Task: estimate the DFT-PBE result for Zn at the Fe position in Fe2Ni (P-3m1, no. 164) (1 in 18).
Answer: DOS within ~0.4 eV of EF 1.111 states/eV per atom, spin polarization around the Fermi energy -55.10 %, net spin magnetisation per cell 49.93 μB and largest local spin magnetic moment μ_spin 2.583 μB

Q: What does PW91 give for ordered Sn0.25Ge0.75O2 (C2, no. 5)?
A: The E_form is -1.5 eV/atom.